Within DFT (r2SCAN), LaPtGa5 [P4/mmm] is found to have a calculated band gap including spin-orbit coupling of 0.00 eV. Within r²SCAN+U, Sr2UF8 [C2/m] is found to have a net magnetic moment μ of 0.00 μB per atom. Within r²SCAN+rVV10, Y10SiSb5 [Pmc21] is found to have a partial DOS of Y 4d states at E_F per eV and Y atom of 0.94, a partial DOS of Si 3p states at E_F per eV and Si atom of 0.13, a partial DOS of Sb 5s states at E_F per eV and Sb atom of 0.007 and a partial DOS of Sb 5p states at E_F per eV and Sb atom of 0.079. NaSrBiBr6 [P-31c] was studied in r²SCAN+rVV10, where its principal component of the electric field gradient at the sodium site equals 0.096 ×10²¹ V/m², its quadrupole asymmetry parameter for sodium equals 0.00, its Na quadrupolar coupling constant C_Q (absolute value) equals 0.242 MHz, its highest-frequency Na NQR line equals 0.121 MHz, its principal component of the electric field gradient at the strontium site equals 1.68 ×10²¹ V/m² and its quadrupole asymmetry parameter for strontium equals 0.00. Within DFT (r2SCAN), double perovskite Sr2EuSbO6 is found to have a 5d-projected electron count per Eu site in the occupied bands of 1.3, a VBM-referenced center of mass of the occupied Eu 5d partial DOS of -2.88 eV, a 4f-projected electron count per Eu site in the occupied bands of 6.2, a VBM-referenced center of mass of the occupied Eu 4f partial DOS of -0.95 eV, a 5s-projected electron count per Sb site in the occupied bands of 0.7 and a VBM-referenced center of mass of the occupied Sb 5s partial DOS of -7.73 eV. Ti5O8 [P1] was studied in hybrid DFT (HSE06), where its largest magnitude of the magnetisation integrated over one Ti-centred atomic sphere equals 0.70 μ_B. Within DFT (r2SCAN), LaY3Ag4 [P4/mmm] is found to have a small-sphere absorption in water over the 400–700 nm range of 29 μm²/μm³ and a small-sphere absorption in water over the 700–1350 nm range of 7.6 μm²/μm³. Rb2SrUTe4 [P2/m] was studied in r²SCAN+rVV10, where its magnitude of the spin contribution to the uranium magnetic moment in the presence of SOC equals 2.08 μ_B and its net spin magnetisation including spin-orbit coupling equals 1.93 μB per formula unit. Within r²SCAN+rVV10 shifted to the HSE06 gap, C15H11ClO4 [P21] is found to have an absorption threshold for vertical transitions at α = 1 μm⁻¹ of 4.27 eV, a calculated blueshift of the absorption onset from the bandgap of 0.54 eV, an absorption threshold for vertical transitions at α = 10 μm⁻¹ of 4.38 eV, an optical absorption coefficient for vertical transitions at a wavelength of 589 nm of 0.00 per μm and an ideal solar cell efficiency for a 0.5 μm thick absorber with direct absorption only of 0.0 %. Within hybrid DFT (HSE06), RbLaTe4 [P4/nbm] is found to have a calculated band gap of 1.00 eV. Within hybrid DFT (HSE06), inverse Heusler Fe2NiSi is found to have a calculated band gap in one spin channel of 1.10 eV. Within hybrid DFT (HSE06), Mg30FeSnO32 [P4/mmm] is found to have a calculated band gap of 2.89 eV. Mg2(BO3)F [Pnma] was studied in DFT (r2SCAN), where its hull distance equals 4 meV atom⁻¹, its cohesive energy (E_coh) equals 5.82 eV/atom and its crystal density equals 3.09 g/cm³. In experiments on SrSn(PO4)2 (phase not stated), the optical gap is 3.76 eV (UV absorption edge, UV-Vis absorption). SrSn(PO4)2 [C2/c] was studied in hybrid DFT (HSE06), where its calculated direct band gap equals 6.04 eV, its calculated band gap including spin-orbit coupling equals 5.83 eV and its calculated lowest direct bandgap including spin-orbit interaction equals 6.04 eV. Within DFT (r2SCAN), NbMnB2 [Pnma] is found to have a log-log slope of magnetic moment versus volume of 2.78 and a bulk modulus (K) of 254 GPa. RbLuCoO3 [Cmcm] was studied in r²SCAN+U, where its splitting between the top valence band and the next same-spin band equals 0.13 eV. Within r²SCAN+rVV10, CaEu2AsCl3 [P4/mmm] is found to have an absorptive part of the interband relative permittivity at 0.5 eV of 7.1, an absorptive part of the interband relative permittivity at 0.75 eV of 4.2, an absorptive part of the interband relative permittivity at 1 eV of 2.6, an absorptive part of the interband relative permittivity at 1.25 eV of 1.8, an absorptive part of the interband relative permittivity at 1.5 eV of 1.3 and an absorptive part of the interband relative permittivity at 2 eV of 2.0. Within DFT (r2SCAN), Ca2Pd3GaSi4 [P-4m2] is found to have a Ga quadrupolar coupling constant C_Q (absolute value) of 16.4 MHz and a highest-frequency Ga NQR line of 8.19 MHz. Within DFT (r2SCAN), RbNTeO3F4 [P-1] is found to have a crystal density of 3.72 g/cm³. Within DFT (r2SCAN), Ba2PdAg2 [C2/m] (remark: metallic, and in good metals electrons carry most of the heat) is found to have a Pugh's ratio B/G of 2.43, a longitudinal speed of sound of 2.84 km s⁻¹, a transverse sound velocity of 1.46 km s⁻¹, an average speed of sound of 1.64 km s⁻¹, a Debye temperature θ_D of 155 K and a minimum lattice thermal conductivity κ_min of 0.32 W/mK. Within r²SCAN+rVV10, Au(NO2)(NO3)4 [P21/c] is found to have an E_f of -0.24 eV/atom. NH4RbSO4 [Pnma] was studied in r²SCAN + spin-orbit coupling, where its valence-band spin-splitting energy equals 0.00 meV, its coefficient α of the SOC-induced valence-band spin splitting equals 0.00 eV Å, its magnitude of the conduction-band spin splitting equals 0.00 meV and its coefficient α of the linear-in-k spin splitting in the conduction band equals 0.00 eV Å. Within DFT (r2SCAN), La6Rh4Pd [I-42m] is found to have an absorptive part of the interband relative permittivity at 0.5 eV of 57, an absorptive part of the interband relative permittivity at 0.75 eV of 41, an absorptive part of the interband relative permittivity at 1 eV of 26, an absorptive part of the interband relative permittivity at 1.25 eV of 26, an absorptive part of the interband relative permittivity at 1.5 eV of 25 and an absorptive part of the interband relative permittivity at 2 eV of 21. delta-NH4Br was studied in r²SCAN+rVV10, where its nearest-neighbour bond length d(N–H) equals 1.03 Å and its nearest-neighbour bond length d(H–Br) equals 2.42 Å.